First-principles data

Crystal  Symmetry  System  Method  Result
monoclinic Fe2 Hf4 In5  No. 10  -  r2SCAN meta-GGA  mean Bader charge (Hf) 1.27 e; mean Bader charge (Fe) -1.26 e; mean Bader charge (In) -0.51 e
orthorhombic Pd2 Pt3 V3  No. 71  -  r2SCAN meta-GGA  sizes of spin moments (with spin-orbit coupling, V) 1.64 μB
monoclinic Cr1 N1 O9 Rb1 U1  No. 14  -  r2SCAN meta-GGA  bulk over shear modulus 2.45; longitudinal sound speed 2.85 km/s; transverse sound speed 1.46 km/s; mean sound speed 1.64 km/s; Debye temperature 189 K; minimum lattice thermal conductivity 0.48 W/(m K)
monoclinic Br5 In1 Mn1 Sr1  No. 15  -  r2SCAN+U+rVV10  mean electron mass 1.80 electron masses
orthorhombic Co1 Cu2 Sc5  No. 55  -  r2SCAN meta-GGA  nearest neighbours (Sc–Co) 2.42 Å; nearest neighbours (Sc–Cu) 2.67 Å
rhombohedral In1 Ta1 Ti6  No. 166  -  r2SCAN meta-GGA  field gradient Vzz (Ta) 5.51 ×10²¹ V/m²; field gradient's asymmetry (Ta) 0.00; quadrupole coupling size (Ta) 423 MHz; highest NQR line (Ta) 90.6 MHz; field gradient Vzz (In) 0.72 ×10²¹ V/m²; field gradient's asymmetry (In) 0.00
Co2GeF8  P-1  -  r2SCAN+U  energy of formation -2.5 eV per atom
SbTeCl  P3m1  121Sb Mössbauer spectrum  r2SCAN+rVV10  isomer shift against InSb (Sb) -7.62 mm/s; quadrupole coupling (Sb) 0.93 mm/s; field gradient Vzz (Sb) -2.13 ×10²¹ V/m²; field gradient's asymmetry (Sb) 0.00
monoclinic Gd5 O12 V2  No. 5  -  r2SCAN+U  magnetisation 0.37 T
BaLaPd2Sb2  P-3m1  -  r2SCAN+rVV10  wavelength (dip in reflectance) 480 nm; reflectance (dip in reflectance) 29 %
triclinic Au1 Ge13 P1 Si17  No. 1  -  r2SCAN meta-GGA  plasma frequency 1.00 eV; rms Fermi velocity 2.65 ×10⁵ m/s; resistivity times mean free path 152 ×10⁻¹⁶ Ω m²; lowest plasma frequency 0.51 eV; highest plasma frequency 1.47 eV; resistivity times mean free path along best axis 77.8 ×10⁻¹⁶ Ω m²
monoclinic Ag3 Ba3 Zn1  No. 12  -  r2SCAN meta-GGA  field gradient Vzz (Zn) 4.95 ×10²¹ V/m²; field gradient's asymmetry (Zn) 0.05; quadrupole coupling size (Zn) 14.6 MHz; highest NQR line (Zn) 4.38 MHz